Simulation summary

Compound  Space group  System  Functional  Remark  Nearest-neighbour Zn–Te distance, charge state -2 [Å]  Magnitude of the Zn displacement from its lattice site for defect charge -2 [Å]  Nearest-neighbour Zn–Te distance, charge state -3 [Å]  Magnitude of the Zn displacement from its lattice site for defect charge -3 [Å]
2H-MoTe2  P63/mmc  Zn on Mo's site  DD-RSH-CAM  this charge state isn't settled  2.67  0.96  2.75  0.12